DFT results

Calculations on Ge substituting for In (next to 2 In and 10 Sr) in Sr7In3O2 (P2/m) (1 in 6) with LDA yield a near-Fermi-level density of states (DOS, window half-width ≈ 0.4 eV) of 0.414 states/eV per atom.
With r2SCAN, we obtain for Ru2OsFeK4O12 (R3m) a calculated Eg of 0.0 eV.
Calculations on CaCsSbCl6 (P312) with HSE12 yield a calculated Eg of 4.7 eV.
Calculations on a neutral Cl interstitial in WCl4 (C2/m) (40-atom cell, Cl-rich) with PBEsol (remark: doubtful: it includes the strain energy of another functional's geometry) yield an E_f of 0.8 eV.
With GW (G0W0@PBEsol), we obtain for magnesium sulphide (F-43m) a calculated largest eigenvalue gap in the neighborhood of the Fermi level of 4.835 eV and a calculated ε(lowest unoccupied) − ε(highest occupied) of 4.835 eV.
Calculations on Sn2Tl4La3 (C2/m) with r2SCAN yield a near-Fermi-level density of states (DOS, window half-width ≈ 0.4 eV) of 0.322 states/eV per atom.
With HSE06, we obtain for magnesium-site aluminum (site 1 of 3) in Ga2Mg6Sr (P4/mmm) (1 out of 24) a near-Fermi-level density of states (DOS, window half-width ≈ 0.4 eV) of 0.327 states/eV per atom.
With TM, we obtain for a (010) film of AgAlTe2 (about 9 Å thick ({110} on the underlying cubic axes), with Se for the outermost Te) an E_vac − E_CBM of 4.2 eV.
With TM, we obtain for silicon-site beryllium in hexagonal tungsten silicide (1 out of 18) (remark: doubtful: it includes the strain energy of another functional's geometry) a substitutional energy of -0.1 eV.
With PBEsol, we obtain for Na substituting for Mg in K2MgC2O6 (R-3m) (1 in 4) (remark: doubtful: the moment doesn't fit the electron count, so bands are partly filled on this k-mesh) a total spin moment per cell of 0.697 μ_B and a largest local magnetic moment (spin contribution) of 0.024 μ_B.
Calculations on Al7P3As3Sb (Imm2) with PBEsol yield a calculated largest eigenvalue gap in the neighborhood of the Fermi level of 0.795 eV and a calculated ε(lowest unoccupied) − ε(highest occupied) of 0.795 eV.
Calculations on a (100) surface slab of In2Sr2O5 (thickness ≈ 14 Å, indices referred to the ordered cell, Pb substituted for the outermost Sr) with HSE06 yield an E_vac − E_CBM of 2.4 eV.
Calculations on Sc substituting for Sr in SrZrO3 (Pnma) (1 in 8) with mTASK yield a calculated largest eigenvalue gap in the neighborhood of the Fermi level of 5.328 eV and a calculated ε(lowest unoccupied) − ε(highest occupied) of 0.000 eV.
With HSE06, we obtain for gallium-site germanium (site 2 of 3) in AlGa6Sb7 (Imm2) (1 out of 12) a calculated largest eigenvalue gap in the neighborhood of the Fermi level of 0.477 eV and a calculated ε(lowest unoccupied) − ε(highest occupied) of 0.000 eV.
With HISS, we obtain for zirconium(IV) sulfide(100) (P21/m) (t_film = 14.4 Å) a calculated minimum direct energy gap of 2.452 eV.
Calculations on a neutral astatine vacancy defect (site 1 of 4) in CdAt3 (C2) (32-atom supercell) with PBEsol yield a total spin moment per cell of 1 μ_B and a largest local magnetic moment (spin contribution) of 0.135 μ_B.
With PET-OMat-S (machine-learned potential), we obtain for platinum-site cobalt in Pt2Ce (Fd-3m) (1 out of 16) a substitutional energy of 1.1 eV.
Calculations on the (100) surface of Pd3Au (I4/mmm) (7.9 Å film) with v2-sregTM yield an electron work function of 5.2 eV.
With SOGGA, we obtain for IrCr5(110) (P4/mmm) (t_film = 8.0 Å) (remark: doubtful) an electron work function of 5.1 eV.
With r2SCAN, we obtain for the (100) surface of Mg4NiO5 (C2/m) (17.1 Å film) an E_vac − E_VBM of 4.4 eV.
Calculations on sodium-site mercury in TlNaFr2Cl6 (Fm-3m) (1 out of 4) with r2SCAN yield a calculated largest eigenvalue gap in the neighborhood of the Fermi level of 1.456 eV and a calculated ε(lowest unoccupied) − ε(highest occupied) of 0.000 eV.
With PBEsol, we obtain for Ag substituting for Ni in Fe4NiAl5 (P4/mmm) (1 in 4) (remark: doubtful) a total spin moment per cell of 8.761 μ_B.
With r²SCAN+D3(BJ), we obtain for AsP5 (Cm) a hole eff. mass (directional harmonic avg.) of 0.390 m0.
Calculations on a neutral native barium interstitial in RhIrBaB2 (I-4m2) (supercell size: 25 atoms, reference: pure elements) with PET-MAD-S 1.6 (machine-learned potential) yield an E_f of 3.4 eV.